| Crystal | Symmetry | Method | Mean hole mass within the layers [mₑ] |
|---|---|---|---|
| YSI | Pmmn | r²SCAN+rVV10 | 1.25 |
| Ge2P2Se6 | R-3, rhombohedral | r²SCAN+rVV10 | 0.69 |
| Tl2ZnSe2 | P-4m2, tetragonal | r²SCAN+rVV10 | 0.32 |